DFT results

1. GaAl2BN4 (Pm): r2SCAN+SOC (remark: doubtful) harmonic mean of the directional hole effective masses 0.762 m₀
2. CdZnIn4O8 (F-43m): r2SCAN (remark: doubtful) harmonic mean of the directional hole effective masses 2.893 m₀